OFR2 run on AsCoNi (No. 216) finished: calculated energy gap = 0.00 eV